## Mo(110), with half a layer of O in threefold hollows (2×1), reaction RuCp2 → C10H9Ru* + H* (by C-H scission, on the surface's metal atoms; RuCp2 = bis(cyclopentadienyl)ruthenium), 1.12 nm² cell, gas at 10 Pa
transition-state theory on optB88-vdW//r2SCAN+rVV10 results
remark: r2SCAN+rVV10 missed its lab check on sticking probabilities; assumes that the H is carried off
base-10 logarithm of the per-site net rate in s⁻¹ at 150 °C, assuming no competing reactions: 0.3
base-10 logarithm of the per-site net rate in s⁻¹ at 250 °C, assuming no competing reactions: 0.3
base-10 logarithm of the per-site net rate in s⁻¹ at 350 °C, assuming no competing reactions: 0.3
base-10 logarithm of the per-site net rate in s⁻¹ at 450 °C, assuming no competing reactions: 0.3

## bare TiN(100) slab, inhibitor layer of pinacolborane (bound by HBpin → HBpin*), 1.78 nm² cell
optB88-vdW//r2SCAN+rVV10 results
remark: r2SCAN+rVV10 missed its lab check on layers' densities and losses; its electronic state is in doubt
number of molecules per unit area at saturation (until sites run out or further molecules gain over 0.5 eV less than the first): 2.2 molecules per nm²

## clean Ru(0001), tris(tert-butoxy)(hydroxy)silane adsorbed on a full inhibitor layer of butanethiol (bound by BuSH → C4H9S* + ½ H2; 5.7 per nm²), 1.57 nm² cell, gas at 10 Pa
transition-state theory on r2SCAN+rVV10 results
remark: not checked against measurements; with estimated vibrations
common logarithm of the fraction of sites occupied by the intact molecule at equilibrium at 250 °C, disregarding reactions: -9.4

## amorphous Si₃N₄ film surface with NH₂ and NH site densities of 4.3 and 4.3 nm⁻², respectively, reaction N-H* + MoCp2H2 → N-MoH(C5H5)2* + H2 (MoCp2H2 = bis(cyclopentadienyl)dihydridomolybdenum) at a full inhibitor layer of acetic acid (bound by AcOH + NH2* → C2H3O2* + NH3; 4.3 per nm²), 1.16 nm² cell
HSE06-D3(BJ)//r2SCAN+rVV10 results
remark: not checked against measurements; a spectator ligand has slipped on or left its metal; an unconfirmed saddle; its edge-sharing tetrahedra may be unusually reactive; one patch of a glass that a learned potential made; the slab has a lower form
TS energy relative to separated reactants: 2.52 eV
activation energy E_a referenced to the adsorbed state: 3.43 eV
increase in TS energy caused by the inhibitor, relative to the uninhibited surface, each at its best site: 0.70 eV

## amorphous HfO₂ with 6.7 OH/nm², reaction C8H17S* + H2O → OctSH + OH* at a full inhibitor layer of 1-octanethiol (bound by OctSH + OH* → C8H17S* + H2O; 4.2 per nm²), 1.19 nm² cell, gas at 10 Pa
transition-state theory on ωB97M-V//r2SCAN+rVV10 results
remark: r2SCAN+rVV10 missed its lab check on layers' densities and losses; one patch of a glass that a learned potential made
activation energy for reaction out of the adsorbed state from the Arrhenius equation at 250 °C: 0.87 eV
log10 of the forward rate constant from the adsorbed state (s⁻¹) at 250 °C: 4.2
log10 of the backward rate constant (s⁻¹) at 250 °C: -0.1
Arrhenius desorption energy E_des of the gaseous product, T = 250 °C: 1.86 eV
log10(k_des/s⁻¹) of the gaseous product at 250 °C: 2.5
log10 of the reactive sticking coefficient at 250 °C: -2.2

## methylated amorphous SiO2 (a model of SiOCH), with 2.8 Si-CH3 and 1.4 OH per nm², carrying the product of O-H* + Mo(PhEt)2 → O-Mo(PhEt)(PhEt·H)*, reaction Mo(PhEt)(PhEt·H)* + H2 → Mo(PhEt·H)(H2)* + PhEt (with the co-reactant's H-H bond parted), 1.45 nm² cell
rev-vdW-DF2//r2SCAN+rVV10 results
remark: not checked against measurements; one patch of a glass that a learned potential made; the precursor's own reaction is doubtful; the slab may have a lower form
reaction energy from the separated reactants to the adsorbed products: 0.10 eV
overall energy change of reaction from isolated reactants to isolated products: 0.54 eV
energy of desorption of the volatile product: 0.44 eV

## clean W(110), reaction Zr(NMe2)4 → C8H23N4Zr* + H* (by C-H scission; Zr(NMe2)4 = tetrakis(dimethylamido)zirconium) at a full inhibitor layer of aniline (bound by aniline → C6H6N* + ½ H2; 2.7 per nm²), 1.48 nm² cell
optB88-vdW//r2SCAN+rVV10 results
remark: not checked against measurements; a product has no bond to the surface, and might desorb
reaction energy from the separated reactants to the adsorbed products: -0.42 eV

## bare Pt(111), reaction HfCp(NMe2)3 → Hf(NMe2)3* + C5H5* (HfCp(NMe2)3 = (cyclopentadienyl)tris(dimethylamido)hafnium), 1.07 nm² cell
optB88-vdW//r2SCAN+rVV10 results
remark: not checked against measurements; its electronic state is in doubt
energy change from isolated reactants to adsorbed products, surface annealed: -3.47 eV

## clean Cu(100), reaction Ru(EtCp)2 → C14H17Ru* + H* (by C-H scission; Ru(EtCp)2 = bis(ethylcyclopentadienyl)ruthenium) at a full inhibitor layer of butanethiol (bound by BuSH → C4H9S* + ½ H2; 5.9 per nm²), 1.01 nm² cell
optB88-vdW//r2SCAN+rVV10 results
remark: not checked against measurements; a surface atom is drawn up, over an unknown barrier; crowded by its periodic images; from a constrained structure, not a true saddle; its electronic state is in doubt
activation energy E_a referenced to the adsorbed state: 4.33 eV

## amorphous WO₃, OH coverage 4.1 nm⁻² (native WOx model), reaction O-H* + MoO2Cl2 → O-MoO2Cl* + HCl at a full inhibitor layer of trimethoxy(propyl)silane (bound by Si(nPr)(OMe)3 + H* → SiC5H13O2* + CH4O; 2.0 per nm²), 1.46 nm² cell, gas at 10 Pa
transition-state theory on optB88-vdW//r2SCAN+rVV10 results
remark: not checked against measurements; from a constrained structure, not a true saddle; one patch of a glass that a learned potential made; with estimated vibrations
activation energy for reaction out of the adsorbed state from the Arrhenius equation at 400 °C: 1.20 eV
log10 of the forward rate constant from the adsorbed state (s⁻¹) at 400 °C: 4.2
log10 of the reactive sticking coefficient at 400 °C: -8.3

## θ-TaN(0001), with a full layer of NH in the places of the next N, reaction Mo(CO)6 → Mo(CO)5* + CO, 0.89 nm² cell
optB88-vdW//r2SCAN+rVV10 results
remark: r2SCAN+rVV10 missed its lab check on barriers; a structure isn't fully relaxed; its electronic state is in doubt
activation energy E_a referenced to the adsorbed state: 1.29 eV
TS energy relative to separated reactants: 0.77 eV

## pristine C54-TiSi₂(001), H2O adsorbed on a full inhibitor layer of acetylacetone (enol) (bound by Hacac → C5H7O2* + H*; 2.6 per nm²), 1.57 nm² cell
RPBE//r2SCAN+rVV10 results
remark: r2SCAN+rVV10 missed its lab check on layers' densities and losses; includes a rearrangement of the surface; the slab has a lower form
non-dissociative adsorption energy (negative if bound): -0.06 eV

## wz-CoO(0001) with 5.7 bridging OH nm⁻², as a model of the native oxide on cobalt, reaction C2H5O* + H2O → EtOH + OH* at a full inhibitor layer of ethanol (bound by EtOH + OH* → C2H5O* + H2O; 5.7 per nm²), 1.40 nm² cell
rev-vdW-DF2//r2SCAN+rVV10 results
remark: r2SCAN+rVV10 missed its lab check on layers' densities and losses; the reference surface relaxed to a lower form; this method nearly closes the oxide's gap
TS energy relative to separated reactants: -0.14 eV
reaction energy from the separated reactants to the adsorbed products: -0.35 eV
overall energy change of reaction from isolated reactants to isolated products: 0.22 eV
energy of desorption of the volatile product: 0.57 eV